First-principles data

When YCuO3 (Pnma) is calculated with r²SCAN, the formation energy is -2.27 eV/atom.